r²SCAN predicts that a Si-on-As substitution (Si_As) in CuPt-ordered Ga2AsSb (1/7 substitution) has an electronic density of states near the Fermi level (within about 0.4 eV) of 0.124 states/eV per atom. rSCAN predicts that Ga substituting for Si in BaAlSi (space group P-6m2) (25% Ga) has an electronic density of states near the Fermi level (within about 0.4 eV) of 0.473 states/eV per atom. GGA-PBEsol gives a neutral Nb-on-Co antisite (Nb_Co) in cubic TaNbCo4 (space group F-43m) (24-atom simulation cell) an electronic density of states near the Fermi level (within about 0.4 eV) of 1.336 states/eV per atom. PBEsol+D3(BJ) gives rhombohedral Bi3As5 (space group R3m) an electronic density of states near the Fermi level (within about 0.4 eV) of 0.214 states/eV per atom. GGA-PBEsol predicts that monoclinic Au5CuSn6 (space group C2/m) has an electronic density of states near the Fermi level (within about 0.4 eV) of 0.401 states/eV per atom. vdW-DF-C09 predicts that orthorhombic NbW2ReS8 (space group Pmm2) has an electronic density of states near the Fermi level (within about 0.4 eV) of 0.338 states/eV per atom. GGA-PBEsol gives a neutral Cd-on-Sc antisite (Cd_Sc) in hexagonal ScCd3 (space group P63/mmc) (24-atom simulation cell) an electronic density of states near the Fermi level (within about 0.4 eV) of 0.537 states/eV per atom. GGA-PBE predicts that a neutral Hf-on-Nb antisite (Hf_Nb) (site 1 of 3) in triclinic Hf2Ta3Nb3C8 (space group P1) (32-atom simulation cell) has an electronic density of states near the Fermi level (within about 0.4 eV) of 0.303 states/eV per atom. rev-vdW-DF2 gives a Zn-on-Ge substitution (Zn_Ge) in monoclinic W2GeSi3 (space group P2/m) (1/4 substitution) an electronic density of states near the Fermi level (within about 0.4 eV) of 0.251 states/eV per atom. GGA-PBE predicts that monoclinic In2Ga4AlAuSb8 (space group Cm) has an electronic density of states near the Fermi level (within about 0.4 eV) of 0.238 states/eV per atom and a formation energy referenced to the Pm phases of InGa2AlSb4 and InGa2AuSb4 of 1.791 meV per atom. r²SCAN predicts that a neutral Sn vacancy (next to 3 Ge and 1 Si) in Sn2SiGe7 (space group Cm) (30-atom cell) has an electronic density of states near the Fermi level (within about 0.4 eV) of 0.210 states/eV per atom. GGA-PBEsol predicts that a S-on-N substitution (S_N) (next to 3 Hf and 3 Nb) in trigonal HfTaNb2N4 (space group P3m1) (1/16 substitution) has an electronic density of states near the Fermi level (within about 0.4 eV) of 0.258 states/eV per atom. WC gives a neutral K-site vacancy (V_K) in tetragonal KCu4S3 (space group P4/mmm) (32-atom simulation cell) an electronic density of states near the Fermi level (within about 0.4 eV) of 0.539 states/eV per atom. r2SCAN+rVV10 gives orthorhombic Ti4Si3Ge (space group Fmmm) an electronic density of states near the Fermi level (within about 0.4 eV) of 0.561 states/eV per atom. r²SCAN predicts that orthorhombic WHfO4 (space group Pmmm) has an electronic density of states near the Fermi level (within about 0.4 eV) of 0.479 states/eV per atom. DFT-LDA predicts that O substituting for N in B2NAs (space group C2/m) (under +3% of biaxial strain in the (010) plane (on the ordered crystal's own axes), 25% O) (remark: doubtful: the k-mesh, or the interpolation on it, may be too coarse) has an electronic density of states near the Fermi level (within about 0.4 eV) of 0.113 states/eV per atom.